HSE12+SOC predicts that CsCl-type MgY has a calculated band gap of 0.00 eV.